First-principles data

tetragonal TaGaPtO6 in P4_2nm, (100)-oriented surface, top layer 3 O, then PtGaTa / r2SCAN / energy of occupied surface states above the valence band maximum 0.33 eV / lowest empty surface level below the bottom of the conduction band 0.35 eV / isotropic surface stress f (tensile positive) 1.4 N/m
monoclinic ZnLa2O4 in C2/m, (111)-oriented surface, top layer Zn, then O / r2SCAN / energy of occupied surface states above the valence band maximum 0.13 eV / isotropic surface stress f (tensile positive) 1.4 N/m
tetragonal Sr2SiO3Cl2 in I4/m, (100)-oriented surface, top layer half a plane of Sr4O4Cl2, then Si / r2SCAN / energy of occupied surface states above the valence band maximum 0.19 eV / lowest empty surface level below the bottom of the conduction band 0.82 eV / isotropic surface stress f (tensile positive) -0.3 N/m
CaV2O4 in P21/c, (010) surface, ending in O over O and Ca / r²SCAN+U / energy of occupied surface states above the valence band maximum 0.64 eV / lowest empty surface level below the bottom of the conduction band 0.20 eV / isotropic surface stress f (tensile positive) 0.2 N/m
monoclinic lanthanum scandium borate in C2/c, (10-2)-oriented surface, top layer half a plane of B4O12, then LaSc3 / r2SCAN / energy of occupied surface states above the valence band maximum 0.76 eV / lowest empty surface level below the bottom of the conduction band 0.38 eV / isotropic surface stress f (tensile positive) 0.6 N/m
hexagonal Sn3Mg2O8 in P6_3mc, (11-20)-oriented surface, top layer O, then half a plane of Sn2O2 and Mg2SnO4 / r2SCAN / energy of occupied surface states above the valence band maximum 0.16 eV / lowest empty surface level below the bottom of the conduction band 0.38 eV / isotropic surface stress f (tensile positive) 0.2 N/m
triclinic Pb2K6O5 in P-1, (203)-oriented surface, top layer PbO, then K12Pb2O8 / r2SCAN / energy of occupied surface states above the valence band maximum 0.69 eV / lowest empty surface level below the bottom of the conduction band 1.53 eV / isotropic surface stress f (tensile positive) 0.4 N/m
BaC2 in C2/c, (111) surface, ending in C over Ba / r2SCAN / energy of occupied surface states above the valence band maximum 0.28 eV / isotropic surface stress f (tensile positive) 0.2 N/m
Zn2GeO4 in R-3, (11-20) surface, ending in O over 2 O / r2SCAN / energy of occupied surface states above the valence band maximum 0.75 eV / isotropic surface stress f (tensile positive) -0.5 N/m
ZrSiO4 in I41/amd, (100) surface, ending in O over ZrSiO2 / r2SCAN / energy of occupied surface states above the valence band maximum 0.42 eV / lowest empty surface level below the bottom of the conduction band 0.12 eV / isotropic surface stress f (tensile positive) 2.6 N/m
monoclinic C8H4ClN2OTl in P2_1/c, (012)-oriented surface, top layer H, then 2 H (out of TlH2), Tl (out of TlH2) and C / r²SCAN+rVV10 / energy of occupied surface states above the valence band maximum 0.17 eV / lowest empty surface level below the bottom of the conduction band 0.31 eV / isotropic surface stress f (tensile positive) 0.0 N/m
monoclinic NaH3Se2O6 (sodium trihydrogen selenite) in P2_1/c, (011)-oriented surface, top layer H, then Se, O, O and H / r2SCAN / energy of occupied surface states above the valence band maximum 0.23 eV / isotropic surface stress f (tensile positive) 0.1 N/m
orthorhombic TiGd2O5, (101)-oriented surface, top layer O, then Ti / r2SCAN / energy of occupied surface states above the valence band maximum 0.97 eV / lowest empty surface level below the bottom of the conduction band 0.14 eV / isotropic surface stress f (tensile positive) 2.4 N/m
Al2(HPO3)3 in P63/m, (10-11) surface, ending in H over O and AlPO / r2SCAN / energy of occupied surface states above the valence band maximum 0.32 eV / isotropic surface stress f (tensile positive) 0.6 N/m
trigonal SrAs2O6 in P-31m, (10-10)-oriented surface, top layer 2 O, then As / r2SCAN / energy of occupied surface states above the valence band maximum 0.49 eV / isotropic surface stress f (tensile positive) 1.3 N/m
KGeON in Pca21, (120) surface, ending in K (out of KGe) over O, N, Ge (out of KGe) and K / r2SCAN / energy of occupied surface states above the valence band maximum 0.15 eV / lowest empty surface level below the bottom of the conduction band 0.40 eV / isotropic surface stress f (tensile positive) 0.1 N/m
tetragonal AlCuTeO6 in P4_2nm, (100)-oriented surface, top layer 3 O, then CuAlTe, pattern: 1 of 2 that end so / r2SCAN / energy of occupied surface states above the valence band maximum 0.24 eV / lowest empty surface level below the bottom of the conduction band 0.19 eV / isotropic surface stress f (tensile positive) 2.4 N/m
trigonal RuCoSrO6 in P312, (11-22)-oriented surface, top layer half a plane of O, then O, half a plane of O and SrCoRu / r²SCAN+U / energy of occupied surface states above the valence band maximum 0.23 eV / isotropic surface stress f (tensile positive) 1.0 N/m
monoclinic Ca6Te5Se in C2/m, (010)-oriented surface, top layer Ca2Te2, then Ca2TeSe / r²SCAN+rVV10 / energy of occupied surface states above the valence band maximum 0.45 eV / isotropic surface stress f (tensile positive) 0.6 N/m
triclinic SnP2O7 (tin(IV) pyrophosphate) in P-1, (001)-oriented surface, top layer O, then PO / r2SCAN / energy of occupied surface states above the valence band maximum 0.12 eV / lowest empty surface level below the bottom of the conduction band 0.78 eV / isotropic surface stress f (tensile positive) 2.0 N/m
triclinic CuY3O6 in P-1, (110)-oriented surface, top layer O, then O and Y / r2SCAN / energy of occupied surface states above the valence band maximum 0.21 eV / isotropic surface stress f (tensile positive) 2.8 N/m
X1-yttrium orthosilicate, (100)-oriented surface, top layer O, then YO / r2SCAN / energy of occupied surface states above the valence band maximum 0.37 eV / lowest empty surface level below the bottom of the conduction band 0.34 eV / isotropic surface stress f (tensile positive) 1.3 N/m
vlodavetsite (Ca2Al(SO4)2ClF2·4H2O), (100)-oriented surface, top layer O, then O2H2 / r2SCAN / energy of occupied surface states above the valence band maximum 0.58 eV / isotropic surface stress f (tensile positive) 0.8 N/m
triclinic Cs2Al2O9P2 in P-1, (001)-oriented surface, top layer O, then Cs / r2SCAN / energy of occupied surface states above the valence band maximum 0.39 eV / isotropic surface stress f (tensile positive) 0.5 N/m
orthorhombic NaIO2F2 in Cmcm, (110)-oriented surface, top layer F, then I, 2 O and F / r2SCAN / energy of occupied surface states above the valence band maximum 0.13 eV / isotropic surface stress f (tensile positive) 0.1 N/m
double perovskite Ba2NiMoO6 in Fm-3m, (100) surface, ending in half a plane of Ba over O / r²SCAN+U / energy of occupied surface states above the valence band maximum 0.16 eV / isotropic surface stress f (tensile positive) 2.2 N/m
orthorhombic SnMnCs2Te4 in Fddd, (010)-oriented surface, top layer 2 Te, then Cs2MnSn / r²SCAN+rVV10 / energy of occupied surface states above the valence band maximum 0.34 eV / isotropic surface stress f (tensile positive) -0.2 N/m
orthorhombic Y3Si2O8Cl in Pnma, (010)-oriented surface, top layer O, then YO / r2SCAN / energy of occupied surface states above the valence band maximum 0.35 eV / lowest empty surface level below the bottom of the conduction band 0.25 eV / isotropic surface stress f (tensile positive) 0.9 N/m
mullite-type Ga2Fe2Bi2O9, (100)-oriented surface, top layer Bi, then GaO / r²SCAN+U / energy of occupied surface states above the valence band maximum 0.48 eV / isotropic surface stress f (tensile positive) -0.4 N/m
trigonal KLaFe(CN)6 (potassium lanthanum hexacyanoferrate(II)) in P-31c, (10-10)-oriented surface, top layer 2 N, then KLaN2 / r2SCAN / energy of occupied surface states above the valence band maximum 0.15 eV / lowest empty surface level below the bottom of the conduction band 0.90 eV / isotropic surface stress f (tensile positive) 0.2 N/m
orthorhombic perovskite lanthanum gallate, (001)-oriented surface, top layer 2 O, then O / r2SCAN / energy of occupied surface states above the valence band maximum 0.17 eV / lowest empty surface level below the bottom of the conduction band 1.05 eV / isotropic surface stress f (tensile positive) 2.2 N/m
monoclinic La2SiO5 (lanthanum oxyorthosilicate) in P2_1/c, (102)-oriented surface, top layer 2 O, then O / r2SCAN / energy of occupied surface states above the valence band maximum 0.56 eV / lowest empty surface level below the bottom of the conduction band 0.14 eV / isotropic surface stress f (tensile positive) 0.3 N/m